First-principles data

## amorphous In2O3 (a-In2O3), In atom (with a share of the trapped electrons; neighbours O at 2.24, 2.24, 2.26, 2.32 and 2.41 Å; nearest metal In at 3.04 Å; 1.75 Å from the defect) at an O vacancy (charge 0; the missing O was bonded to 3 In; nearest metals In at 1.5 Å, In at 1.8 Å, In at 3.0 Å, In at 3.6 Å and In at 3.7 Å)
HSE06 on r2SCAN geometries results
remark: such values missed their lab check, which had only other elements; a learned potential made the glass
quadrupole coupling C_Q of ¹¹⁵In: 201 MHz
field-gradient asymmetry η: 0.65

## amorphous InGaZnO4 (a-InGaZnO4), In atom (with a share of the trapped electrons; neighbours O at 2.15, 2.16, 2.27 and 2.43 Å; nearest metal Zn at 2.94 Å; 1.88 Å from the defect) at an O vacancy (charge 0; the missing O was bonded to 1 In and 2 Zn; nearest metals Zn at 1.9 Å, In at 1.9 Å, Zn at 2.3 Å, Ga at 2.8 Å and Ga at 3.0 Å)
DFT (r2SCAN) results
remark: such values missed their lab check, which had only other elements; a learned potential made the glass
quadrupole coupling C_Q of ¹¹⁵In: 180 MHz
field-gradient asymmetry η: 0.65

## amorphous In-Ga-Zn oxide (In:Ga:Zn = 5:1:3), In atom (bonded to 5 O; 2.82 Å from the defect) at an O vacancy holding two H (charge +2; as one H on metal and a hydroxyl; the missing O was bonded to 3 In and 1 Ga; nearest metals Ga at 1.8 Å, In at 2.3 Å, In at 2.3 Å, In at 2.3 Å and In at 3.5 Å)
HSE06 on r2SCAN geometries results
remark: such values missed their lab check, which had only other elements; a learned potential made the glass
quadrupole coupling C_Q of ¹¹⁵In: -271 MHz

## amorphous mixed oxide of indium, gallium and zinc in the atomic proportions 2:1:1, In atom (bonded to 5 O at 2.05 to 2.18 Å), quenched, defect-free, sample ID 3
HSE06 on r2SCAN geometries results
remark: such values missed their lab check, which had only other elements; a learned potential made the glass
quadrupole coupling C_Q of ¹¹⁵In: -256 MHz